{"compound": "parallel bilayer of H-MoTe2 with its upper layer shifted 1/6 of the cell's long diagonal from AbA AbA stacking", "system": "at -2% biaxial strain, sites lettered from the bottom, anions in capitals, AbA BcB is at 1/3", "method": "r²SCAN+rVV10", "remark": "not checked against measurements", "stacking energy relative to AbA BcB [meV per unit cell]": 47.74, "interlayer gap Δz between the interfacial atomic planes [Å]": 3.996, "ΔV (top vacuum − bottom vacuum) [mV]": -7.0}
{"compound": "amorphous mixed oxide of indium, gallium and zinc in the atomic proportions 2:2:1", "system": "In atom (bonded to 5 O and 1 H; to 5 O without the defect; 2.00 Å from the defect) at interstitial H (charge -1; as H on metal; nearest metals In at 1.9 Å, In at 2.0 Å, Zn at 2.5 Å, Ga at 2.7 Å and Zn at 3.1 Å)", "method": "r2SCAN meta-GGA", "remark": "such values missed their lab check, which had only other elements; a learned potential made the glass; usually not the lowest form at this charge; includes a lasting rearrangement of the glass", "¹¹⁵In quadrupolar coupling constant C_Q [MHz]": -198, "quadrupole asymmetry parameter η": 0.55}
{"compound": "a-InGaZnO4 (cooling rate 270 K/ps)", "system": "In atom (bonded to 5 O; 3.90 Å from the defect) at interstitial H (charge -1; as H on metal; nearest metals Zn at 1.6 Å, Zn at 1.8 Å, In at 2.7 Å, Zn at 3.2 Å and Zn at 3.6 Å)", "method": "r2SCAN meta-GGA", "remark": "such values missed their lab check, which had only other elements; a learned potential made the glass; the structure isn't a minimum in HSE06; usually not the lowest form at this charge", "¹¹⁵In quadrupolar coupling constant C_Q [MHz]": -232, "quadrupole asymmetry parameter η": 0.38}
{"compound": "wurtzite gallium(III) nitride", "system": "Pt_Ga, neutral, 3 unpaired electrons, 1e20 defects/cm³, averaged over directions", "method": "r²SCAN + T-matrix and Boltzmann transport", "remark": "this method missed its lab check; leaves out scattering by the defect's spin or reorientation", "lattice thermal conductivity κL at 200 K [W m⁻¹ K⁻¹]": 123, "lattice thermal conductivity κL at 400 K [W m⁻¹ K⁻¹]": 77.2, "lattice thermal conductivity κL at 600 K [W m⁻¹ K⁻¹]": 57.9}
{"compound": "amorphous Al2O3 with 7.2 OH/nm²", "system": "reaction [C6H13S]* + MoCl5 → Cl* + [C6H13S]MoCl4 at a full inhibitor layer of hexanethiol (bound by HexSH + OH* → C6H13S* + H2O; 4.5 per nm²), less one molecule per cell,, 1.11 nm² cell, gas at 10 Pa", "method": "transition-state theory on r²SCAN+rVV10", "remark": "not checked against measurements; a higher saddle may lie on the way; from a constrained structure, not a true saddle; one patch of a glass that a learned potential made; the products lie above the transition state; the slab has a lower form; the top may be a constrained point on the way into the layer; with estimated vibrations", "activation energy for reaction out of the adsorbed state from the Arrhenius equation at 400 °C [eV]": 0.21, "log10 of the forward prefactor in s⁻¹ at 400 °C, with the adsorbed state as the initial state": 10.3, "log10 of the first-order rate constant for reaction of the adsorbed species, in s⁻¹, at 400 °C": 8.8, "lg of the reactive collision probability at the surface at 400 °C": -2.2}
{"compound": "aqueous cleavage of the Si-H bond of SiH(SiH3)2-H (a cluster model of silicon) by HO2⁻ (keeping its O-O bond)", "system": "3 further explicit waters, etchant at 1 mol/L, associative path", "method": "ωB97M-V/C-PCM//B3LYP-D4", "remark": "this method missed its lab check", "Gibbs free energy of association of the separated reactants into the reactant complex at 25 °C [kJ/mol]": 21.2, "Gibbs energy of activation Δ‡G for TS1 measured from the isolated reactants (formation of the Si-O bond, 25 °C) [kJ/mol]": 24.9, "ΔG(INT) vs. separated reactants (adduct, 25 °C) [kJ/mol]": 14.7, "free energy of the second transition state (Si–H bond breaking and hydrogen transfer) with respect to the isolated reactants at 25 °C [kJ/mol]": 69.0, "ΔG of the product complex vs. separated reactants (25 °C) [kJ/mol]": -41.5}
{"compound": "amorphous mixed oxide of indium, gallium and zinc in the atomic proportions 4:2:3", "system": "O atom (bonded to 3 In and 1 Zn; 3.45 Å from the defect) at interstitial H (charge -1; as a hydroxyl; nearest metals In at 2.6 Å, In at 2.8 Å, Zn at 2.8 Å, In at 2.9 Å and Zn at 3.0 Å)", "method": "HSE06 on r²SCAN geometries", "remark": "such values missed their lab check; a learned potential made the glass; it may ionize in a larger cell; metals trap two of the electrons, and in HSE06 such forms are almost never as stable as charge +1", "¹⁷O QCC (C_Q) [MHz]": -1.88}
{"compound": "wurtzite GaN with Ca on 4.17% of the cation sites and Zr on 4.17% of the cation sites", "system": "stress-free, one quasi-random Ga44Ca2Zr2N48 cell, single domain", "method": "DFT (PBEsol)", "remark": "not checked against measurements", "piezoelectric tensor component e33 [C/m²]": 0.98, "piezoelectric tensor component e31 [C/m²]": -0.45, "piezoelectric tensor component e15 [C/m²]": -0.30, "e31,eff of a substrate-clamped thin film [C/m²]": -0.76}
{"compound": "Co (0001), bare", "system": "MoO2Cl2 adsorbed on a full inhibitor layer of aniline (bound by aniline → C6H6N* + ½ H2; 2.0 per nm²), less one molecule per cell,, 1.47 nm² cell", "method": "transition-state theory on rev-vdW-DF2//r²SCAN+rVV10", "remark": "not checked against measurements; with estimated vibrations", "Arrhenius Ea for molecular desorption at 400 °C [eV]": 2.53, "log10 of the rate coefficient for molecular desorption in s⁻¹ at 250 °C": -7.2, "log10 of the rate coefficient for molecular desorption in s⁻¹ at 400 °C": -1.7, "log10 of the rate coefficient for molecular desorption in s⁻¹ at 550 °C": 1.7}
{"compound": "gaseous C3F3", "system": "name: trifluoropropargyl radical", "method": "ωB97M-V//ωB97X-D3(BJ)", "IP_ad [eV]": 8.01, "EA_ad [eV]": 2.15}
{"compound": "wurtzite-type GaN with indium substituted on 8.33% of the cation sites", "system": "(0001) film at +2% biaxial strain, one quasi-random Ga44In4N48 cell, single domain", "method": "DFT-LDA", "remark": "the same calculation in r2SCAN+rVV10 missed its lab check", "d33,f along the film normal [pm/V]": 3.16}
{"compound": "N2 on Pt(111)", "method": "r²SCAN+rVV10//rev-vdW-DF2", "remark": "the same calculation in rev-vdW-DF2 missed its lab check on binding energies", "harmonic free energy of adsorption at 10 Pa and 200 °C [eV]": 0.63, "harmonic free energy of adsorption at 10 Pa and 300 °C [eV]": 0.85, "harmonic free energy of adsorption at 10 Pa and 400 °C [eV]": 1.06}
{"compound": "isolated system of one neutral sulfur atom and one neutral arsenic atom", "system": "lowest electronic state found, head-on collision, by centre-of-mass energy", "method": "scalar-relativistic Hartree-Fock", "remark": "not checked against measurements", "distance of closest approach r0 at E = 1 eV [Å]": 1.693, "distance of closest approach r0 at E = 3 eV [Å]": 1.615, "distance of closest approach r0 at E = 10 eV [Å]": 1.459, "distance of closest approach r0 at E = 30 eV [Å]": 1.257, "distance of closest approach r0 at E = 100 eV [Å]": 0.978, "distance of closest approach r0 at E = 300 eV [Å]": 0.724}
{"compound": "interstitially incorporated Mo in amorphous Ni60Nb40", "system": "relaxed from the largest voids, mean over sites", "method": "r2SCAN meta-GGA", "remark": "a learned potential made the glass", "electrons lost by Mo at the lowest-barrier hop's transition state (Bader analysis) [e]": 0.10, "atomic volume of Mo from Bader analysis, saddle point of the easiest hop [Å^3]": 16.2, "local magnetic moment of Mo at the transition state of the lowest-barrier jump [Bohr magnetons]": 0.0, "d_min(Mo–X), X = any atom, at the lowest-energy-barrier saddle point [Å]": 2.39}
{"compound": "amorphous In2O3 (a-In2O3)", "system": "In atom (bonded to 6 O; to 5 O without the defect; 2.63 Å from the defect) at interstitial H (charge -1; as a hydroxyl; nearest metals In at 2.6 Å, In at 2.7 Å, In at 2.8 Å, In at 2.9 Å and In at 2.9 Å)", "method": "r2SCAN meta-GGA", "remark": "such values missed their lab check, which had only other elements; a learned potential made the glass; it may ionize in a larger cell; metals trap two of the electrons, and in HSE06 such forms are almost never as stable as charge +1; includes a lasting rearrangement of the glass", "¹¹⁵In quadrupolar coupling constant C_Q [MHz]": -332, "quadrupole asymmetry parameter η": 0.15}
{"compound": "amorphous SiO2 with a surface OH density of 4.1 nm⁻²", "system": "reaction O-H* + AlMe3 → O-AlMe2* + CH4 (first ligand exchange), 1.45 nm² cell", "method": "r²SCAN+rVV10", "remark": "one patch of a glass that a learned potential made", "d_Al–O (newly formed bond, final state) [Å]": 1.84}
{"compound": "Si–Si bond scission by OH⁻ in water for the silicon model cluster Si(SiH3)(OH)2–SiH3", "system": "3 further explicit waters, etchant at 1 mol/L, associative path", "method": "ωB97M-V/SMD//B3LYP-D4", "remark": "this method missed its lab check", "gas-phase electronic contribution to ΔG‡ at 25 °C [kJ/mol]": 38.7, "continuum solvation component of the Gibbs free energy barrier at 25 °C [kJ/mol]": 1.0, "ΔZPE‡ at 25 °C [kJ/mol]": -1.2, "thermal enthalpy correction to ΔG‡ (excluding ZPE) at 25 °C [kJ/mol]": -3.5, "−TΔS‡ at 25 °C [kJ/mol]": 9.3}
{"compound": "monoclinic HfO2", "space_group": "P21/c", "system": "W on Hf's site, net spin 2 μB at charge 0 and 3 μB at charge -1", "method": "HISS", "remark": "a lower electronic state was found; such values missed their lab check", "E_rel (q = 0, from the q = -1 geometry) [eV]": 1.47, "Huang-Rhys parameter for charge state 0, from the relaxed geometry of charge state -1": 39, "energy of the effective phonon mode at charge 0, 1D configuration coordinate for the 0/-1 transition [meV]": 34, "E_rel (q = -1, from the q = 0 geometry) [eV]": 1.53, "Huang-Rhys parameter for charge state -1, from the relaxed geometry of charge state 0": 50, "energy of the effective phonon mode at charge -1, 1D configuration coordinate for the 0/-1 transition [meV]": 27}
{"compound": "wurtzite-type GaN with scandium on 25% of the cation sites, filling adjoining basal planes sequentially", "system": "stress-free, Ga36Sc12N48 cell", "method": "HSE06 hybrid DFT", "remark": "this method missed its lab check", "calculated Eg (counting any defect levels) [eV]": 3.36}
{"compound": "gas-phase dissociative electron attachment e⁻ + AlMe2(NEtMe) → AlMe(NEtMe) + CH3⁻", "method": "CCSD(T)//ωB97X-D3(BJ)", "remark": "not checked against measurements", "thermochemical threshold at 0 K [eV]": 3.52}
{"compound": "amorphous Si3N4 surface with 4.3 NH2 nm⁻² and 4.3 NH nm⁻²", "system": "inhibitor layer of octylphosphonic acid (bound by OctPO3H2 + NH2* → PC8H18O3* + NH3), 1.16 nm² cell, 0.9 molecules per nm²", "method": "r²SCAN+rVV10", "remark": "one patch of a glass that a learned potential made; the slab has a lower form", "van der Waals surface coverage": 0.54, "widest opening diameter [Å]": 4.3, "mean z_top of the molecules above the surface [Å]": 4.0}
{"compound": "tungsten disilicide (WSi2)", "space_group": "I4/mmm", "system": "O_i", "method": "RPBE", "remark": "not checked against measurements", "relative formation energy of O (most stable site = 0) under extreme W-rich conditions, at which a native defect forms at no energy cost [eV]": 1.43, "relative formation energy of O (most stable site = 0) under extreme Si-rich conditions, at which a native defect forms at no energy cost [eV]": 3.09, "ΔEf relative to the most stable O site (midpoint chemical potentials) [eV]": 0.66}
{"compound": "Zr-substituted SnO2 (P42/mnm, 3.12% of the Sn sublattice, dopant concentration 8.6×10²⁰ cm⁻³)", "system": "periodic array of neutral dopants, at the undoped r2SCAN lattice, no spin-orbit coupling", "method": "LAK on r²SCAN geometries", "remark": "not checked against measurements", "rms electron–defect scattering matrix element of the dopant multiplied by supercell volume Ω, for q = 0.66 Å⁻¹ at 1.28 eV from the conduction band edge [eV Å³]": 68}
{"compound": "monoclinic HfO2(010) between TiN(001) electrodes with 7.5 more O per nm²", "system": "O atom (bonded to 1 Ti at 1.95 Å and 2 Hf at 2.13 to 2.17 Å; 1.6 Å from the defect's centre; 1.9 Å into the monoclinic HfO2(010) from the electrode's outer plane) at an O vacancy (2.1 Å into the monoclinic HfO2(010) from the electrode's outer plane) in a stack", "method": "PBEsol ΔSCF on r²SCAN geometries", "remark": "atoms' shifts narrowly missed their lab check; one small model of the interface; includes a wider rearrangement of the stack; the shift's zero is unsure by a few tenths of an eV", "O 1s core-level binding-energy shift ΔEB from the mean peak position 3 to 5.5 Å from the metal in monoclinic HfO2(010) with the defect absent [eV]": -0.13, "O 1s binding-energy shift excluding final-state screening, referenced to the average 3 to 5.5 Å from the metal in monoclinic HfO2(010) without the defect [eV]": 0.35, "final-state term of ΔEB(O 1s) relative to the mean EB at 3–5.5 Å from the metal in defect-free monoclinic HfO2(010) [eV]": -0.48}